{"formula": "Cs2EuP2O7", "sg": "C2/c", "xc": "r2SCAN meta-GGA", "site-resolved magnetic moment (Eu) [μ_B]": 6.77}
{"formula": "Ba5In2Sn", "sg": "I4/mcm", "xc": "r2SCAN meta-GGA", "site-resolved magnetic moment (In) [μ_B]": 0.06}
{"formula": "triclinic AuNp(PO₄)₂", "sg": "P-1, #2", "xc": "r2SCAN meta-GGA", "site-resolved magnetic moment (Np) [μ_B]": 1.88}
{"formula": "triclinic CsAg₂ReBr₈", "sg": "P-1, #2", "xc": "r²SCAN+rVV10", "site-resolved magnetic moment (Re) [μ_B]": 1.81}